## L12 GeNi3, Ga_Ge center, site fraction 1/8
SevenNet-l3i5 (machine-learned potential) results
ΔE_sub: -0.10 eV